As dangling bond backed by one each of As, Ga and In, with a NH2 group added, near the interface of Al2O3 on As-terminated In0.5Ga0.5As(001), 0.9 Å deep in In0.5Ga0.5As, interface 1, top As-terminated In0.5Ga0.5As(001)/Al2O3 interface / r2SCAN (remark: one site in one model; the site was built around H, so may be tight; a lower structure may be missing; the passivant also bonds to other atoms; its depth differs with its charge; not checked against measurements) / passivation reaction energy (negative if exothermic) exchanging atoms with N2 molecules and H2 molecules (Fermi level at mid-gap of In0.5Ga0.5As): -1.25 eV / passivation reaction energy (negative if exothermic) from NH3, releasing 1/2 H2 (Fermi level at mid-gap of In0.5Ga0.5As): -0.26 eV
O vacancy with added NH near the interface of amorphous Al2O3 on ZnO(11-20), a-Al2O3 side of interface 1, d = 0.5 Å / HISS (remark: one site in one model; a lower structure may be missing; its depth differs with its charge; not checked against measurements) / passivation reaction energy (negative if exothermic) exchanging atoms with N2 molecules and H2 molecules (Fermi level at mid-gap of ZnO): 1.80 eV / passivation reaction energy (negative if exothermic) from NH3, releasing H2 (Fermi level at mid-gap of ZnO): 3.03 eV